Within HSE06, as a correction to r2SCAN+rVV10, the (110) face of Ga2SiSe (I-42d, No. 122) (remark: about 0.5 eV less on a face of like energy) is found to have a HSE06 ionisation potential (IP) of 5.37 eV and a HSE06 electron affinity of the most stable surface of 3.57 eV.
Within HSE06, as a correction to r2SCAN+rVV10, the (010) surface of BaZnF4 (Cmc21) is found to have a HSE06 ionisation potential (IP) of 9.03 eV and an EA (HSE06) of 1.87 eV.
Within HSE06, as a correction to r2SCAN+rVV10, the (510) surface of Sr2CuF6 (Cmce) is found to have a HSE06 ionisation potential (IP) of 7.78 eV and a HSE06 electron affinity of the most stable surface of 3.27 eV.
The (100) face of Y2Ti2O5S2 (I4/mmm, No. 139) was studied in HSE06, as a correction to r2SCAN, where its HSE06 ionisation potential (IP) equals 5.57 eV and its EA (HSE06) equals 3.59 eV.
The (0001) face of indium tin bromide In2SnBr6 (R3, No. 146) was studied in HSE06, as a correction to r2SCAN+rVV10, where its HSE06 ionisation potential (IP) equals 6.54 eV and its HSE06 electron affinity of the most stable surface equals 3.94 eV.
Within HSE06, as a correction to r2SCAN+rVV10, the (110) surface of chalcopyrite LiGaTe2 (I-42d) (remark: about 0.3 eV less on a face of like energy) is found to have a HSE06 ionisation potential (IP) of 5.89 eV and a HSE06 electron affinity of the most stable surface of 3.39 eV.
Within HSE06, as a correction to r2SCAN+rVV10, the (100) face of calcium vanadium oxide Ca2V3O8 (C2/m, No. 12) (against: GaAs) is found to have a HSE06 ionisation potential (IP) of 3.36 eV and an EA (HSE06) of 0.95 eV.
The (100) face of layered perovskite Ca3Ti2O7 was studied in HSE06, as a correction to r2SCAN+rVV10, where its HSE06 ionisation potential (IP) equals 5.31 eV and its EA (HSE06) equals 1.25 eV.
The (0001) surface of Bi2Ge2Te5 (P-3m1) was studied in HSE06, as a correction to r2SCAN+rVV10 (remark: the crystal distorts in a learned potential), where its HSE06 ionisation potential (IP) equals 4.63 eV and its HSE06 electron affinity of the most stable surface equals 4.02 eV.
Within HSE06, as a correction to r2SCAN, the (100) face of BaLa7Mg5Nb3O24 (P1, No. 1) (against: InP) is found to have a HSE06 ionisation potential (IP) of 6.40 eV and an EA (HSE06) of 1.56 eV.
In the lab, BaTiO3 (phase not stated) shows an electron affinity of 3.82 eV (conduction band minimum relative to vacuum). The (10-13) face of h-BaTiO3 was studied in HSE06, as a correction to r2SCAN+rVV10 (remark: the crystal distorts in a learned potential), where its HSE06 ionisation potential (IP) equals 6.67 eV and its EA (HSE06) equals 3.34 eV.
The (100) face of Cu2CdSiTe2S2 (C2, No. 5) was studied in HSE06, as a correction to r2SCAN+rVV10, where its HSE06 ionisation potential (IP) equals 5.07 eV and its HSE06 electron affinity of the most stable surface equals 3.41 eV.
The (001) face of ordered inverse spinel MgIn2O4 (P4_122, No. 91) (against: GaN) was studied in HSE06, as a correction to r2SCAN (remark: about 0.4 eV more on a face of like energy), where its HSE06 ionisation potential (IP) equals 7.10 eV and its EA (HSE06) equals 4.04 eV.
The (100) surface of Na2Mg3F8 (C2/m) was studied in HSE06, as a correction to r2SCAN+rVV10, where its HSE06 ionisation potential (IP) equals 8.33 eV and its HSE06 electron affinity of the most stable surface equals -0.81 eV.
Within HSE06, as a correction to r2SCAN+rVV10, the (10-10) surface of SnB2O3F2 (P31m) is found to have a HSE06 ionisation potential (IP) of 7.05 eV and an EA (HSE06) of 1.25 eV.
The (110) surface of Ag2HgSnSe3S (Cm) was studied in HSE06, as a correction to r2SCAN+rVV10 (remark: a learned potential puts a cut that couldn't be used 0.07 J/m² lower), where its HSE06 ionisation potential (IP) equals 5.68 eV and its HSE06 electron affinity of the most stable surface equals 5.08 eV.